When a phosphorus atom occupying an oxygen lattice site (P<sub>O</sub>) in RaB<sub>2</sub>SnO<sub>6</sub> (R-3) (1 in every 18 substituted) is calculated with HSE06, the substitution energy is 6.24 eV.
We ran MACE-MPA-0 (machine-learned potential) on Cd<sub>2</sub>SeTe (Cm) and found that its atomic volume is 33.5 Å³ per atom.
When a ruthenium atom occupying a tantalum lattice site (Ru<sub>Ta</sub>) in 1T-TaS<sub>2</sub> (P-3m1) (1 in every 9 substituted) is calculated with r²SCAN+rVV10, the substitution energy is 1.48 eV.
We ran mBJ on a neutral aluminum monovacancy (V<sub>Al</sub>) (4-fold site) in Al<sub>2</sub>NP (R3m) (periodic cell with 52 atoms) and found that its M<sub>tot</sub> per cell is 1 μ_B and its largest local magnetic moment (spin contribution) is 0.282 μ_B.
We ran AM05 on a titanium atom occupying a zirconium lattice site (Ti<sub>Zr</sub>) (site 3 of 3) in HfZr<sub>5</sub>P<sub>6</sub> (C2/m) (1 in every 15 substituted) and found that its density of states within about 0.4 eV of the Fermi energy is 0.521 states/eV per atom.
When RbNbI<sub>6</sub> (R-3) is calculated with PBEsol, the bulk modulus B<sub>0</sub> is 11 GPa.
We ran r2SCAN on a gallium atom occupying a magnesium lattice site (Ga<sub>Mg</sub>) in MgO (6.25% Ga doping) (remark: doubtful) and found that its M<sub>tot</sub> per cell is 0.968 μ_B and its largest local magnetic moment (spin contribution) is 0.400 μ_B.
When the Y<sub>5</sub>Au<sub>4</sub>Al(110) surface (P4/mmm) (7.5 Å slab) is calculated with LDA, the surface energy per unit area is 1.42 J/m2.
When TaW<sub>3</sub>N<sub>4</sub> (P-6m2) is calculated with PET-OMat-S (machine-learned potential), the E<sub>form</sub> is -0.44 eV/atom.
When the (010) surface of Sr2CaAu (Pnma) (10.3 Å film) is calculated with r2SCAN, the mean nearest-neighbor separation is 3.106 Å, the slab thickness between the outermost nuclei is 8.773 Å and the minimum distance between any two atoms is 3.027 Å.
When the (110) surface of Mg2IrZn2 (C2/c) (8.5 Å film) is calculated with HSE06, the work function is 3.65 eV.
When HfMoN (P4/nmm) is calculated with rev-vdW-DF2, the density of states within about 0.4 eV of the Fermi energy is 0.416 states/eV per atom.
When Zn substituting for Au in AuCr4GaS8 (F-43m) (1 in 4) is calculated with PBEsol (remark: not the ground state), the substitution energy is -1.45 eV.
We ran PBEsol on the (110) surface of Pt8Sb (I4/mmm) (11.9 Å film) and found that its computed bandgap energy is 0.00 eV.
We ran HSE06 on CsRbHgF6 (P3m1) and found that its density of states within about 0.4 eV of the Fermi energy is 0.574 states/eV per atom.
We ran GAM on a neutral yttrium monovacancy (V<sub>Y</sub>) in Y<sub>2</sub>Au<sub>2</sub>In (P4/mbm) (pure-element reservoirs, 30-atom supercell) (remark: doubtful: it includes the strain energy of another functional's geometry) and found that its formation energy is 2.12 eV.
We ran rev-vdW-DF2 on Nb2SiSTe (P3m1) and found that its atomic volume is 20.8 Å³ per atom.
We ran PBEsol on Cd<sub>3</sub>HgSe<sub>4</sub> (Amm2) and found that its G<sub>Hill</sub> is 14.82 GPa, its VRH Young's modulus is 40.61 GPa, its Poisson's ratio (Voigt–Reuss–Hill average) is 0.370, its longitudinal sound speed in the polycrystalline material is 3.395 km/s, its transverse sound velocity v<sub>t</sub> of the polycrystalline aggregate is 1.542 km/s and its Debye temperature (elastic) is 169.6 K.
We ran PET-OMat-S+D3(BJ) (machine-learned potential) on an antimony atom occupying an yttrium lattice site (Sb<sub>Y</sub>) in 2H-YCuO<sub>2</sub> (1 in every 8 substituted) and found that its substitution energy is 6.53 eV.
When the Ru<sub>2</sub>AuAl<sub>3</sub>(110) surface (P4/mmm) (4.3 Å slab) is calculated with r²SCAN+SOC, the density of states within about 0.2 eV of the Fermi energy is 0.733 states/eV per atom.
We ran HSE06 on the MgLaPd(10-10) surface (P-62m) (6.6 Å slab) and found that its density of states within about 0.2 eV of the Fermi energy is 0.691 states/eV per atom.
When the Pb<sub>4</sub>CdS<sub>5</sub>(100) surface (I4/m) (9.2 Å slab) is calculated with HSE06, the ionisation energy is 4.83 eV.
When the (110) surface of VWPd4 (P4/mmm) (7.7 Å film) is calculated with r²SCAN+rVV10, the density of states within about 0.2 eV of the Fermi energy is 0.921 states/eV per atom.
When the InSbO<sub>3</sub>(11-20) surface (R3m) (5.9 Å slab) is calculated with LDA (remark: doubtful: the cells may differ in a second way, such as a distortion that only some of them made, so their differences needn't come from the stated change), the computed smallest valence-to-conduction band gap at the same k-point is 2.906 eV.
When Ge<sub>4</sub>SeTe<sub>3</sub> (Pm) is calculated with r2SCAN, the spectral reflectance at 589 nm is 68.01 %, the n at 589 nm is 4.089, the imaginary refractive index (589 nm) is 5.024, the n at 193 nm is 1.418 and the imaginary refractive index (193 nm) is 2.041.
We ran BEEF-vdW on a neutral barium monovacancy (V<sub>Ba</sub>) in BaNi<sub>2</sub>Ga<sub>2</sub> (Cmcm) (periodic cell with 30 atoms) and found that its density of states within about 0.4 eV of the Fermi energy is 0.629 states/eV per atom.
When Co<sub>2</sub>Mn<sub>3</sub>O<sub>8</sub> (C2/m) is calculated with r²SCAN+rVV10, the computed width of the largest electronic gap close to E<sub>F</sub> is 0.845 eV and the computed HOMO-LUMO energy gap ΔE<sub>HL</sub> is 0.845 eV.
We ran r2SCAN on the Cu<sub>5</sub>GaAl<sub>2</sub>(100) surface (I4/mmm) (8.4 Å slab) and found that its density of states within about 0.2 eV of the Fermi energy is 0.293 states/eV per atom.
We ran r²SCAN+rVV10 on the (100) surface of VNi3 (Pmmn) (6.1 Å film) and found that its density of states within about 0.2 eV of the Fermi energy is 0.614 states/eV per atom.
We ran HSE06 on the BaS<sub>3</sub>(100) surface (Aea2) (10.3 Å slab) and found that its surface energy per unit area is 0.25 J/m2.
We ran HSE06 on WMo<sub>3</sub>C<sub>4</sub> (Pmn2<sub>1</sub>) and found that its computed bandgap energy is 0.00 eV.
We ran HSE06 on Hg<sub>2</sub>OCl (P-1) and found that its computed width of the largest electronic gap close to E<sub>F</sub> is 2.781 eV and its computed HOMO-LUMO energy gap ΔE<sub>HL</sub> is 2.781 eV.